Computed values

hydroxylated wurtzite ZnO(0001) with a bridging OH density of 5.6 × 10¹⁴ cm⁻², surface Zn atom (bonded to 3 O, and to N of the adsorbate; 1.2 Å below the adsorbate-free surface's top heavy atom; one of 2 alike) beside the adsorbed product of the step O-H* + Sn(tBu)(NMe2)3 → O-Sn(tBu)(NMe2)2* + HNMe2, adsorbed at a surface density of 0.92 × 10¹⁴ per cm²; PBEsol ΔSCF on r2SCAN+rVV10 geometries (remark: its lab check passed, but had no case like this; the slab has an unscreened polarization field; the slab's own field lowers the top's lines by roughly 0.2 eV against the substrate's; the product may have lower forms); zinc 2p3/2 core-electron binding energy shift (ΔCEBE) from the same level in the substrate 0.04 eV